PtCoNiAl3 (P4mm) by PBEsol → lowest Γ-point phonon frequency excluding acoustic modes (imaginary reported as negative) 82.67 1/cm, phonon contribution to the basal-plane electrical resistivity at 300 K 11.59 μΩ·cm, phonon contribution to the c-axis resistivity at 300 K 10.42 μΩ·cm, electron-phonon coupling strength λ 0.419, electron mean free path λ (300 K) 17.35 nm
SnAuAg (R3m) by PET-MAD-S 1.6 (machine-learned potential) → lowest Γ-point phonon frequency excluding acoustic modes (imaginary reported as negative) 61.25 1/cm